Simulation summary

Na2CuAs in Cmcm
functional: SevenNet-l3i5 (machine-learned potential)
remark: without LO-TO splitting
ω_max(Γ): 263 cm^-1

In1 Sb1 Te2 in R-3m
functional: DFT-PBEsol
remark: without LO-TO splitting
ω_max(Γ): 125 cm^-1

Cd2 Ge1 N4 Sn1 in I-4, at the lattice parameters of Zn2SnGeN4
functional: DFT-r2SCAN
remark: without LO-TO splitting
ω_max(Γ): 879 cm^-1

As1 Be1 Na1 in P6_3/mmc
functional: DFT-PBEsol
remark: without LO-TO splitting
ω_max(Γ): 584 cm^-1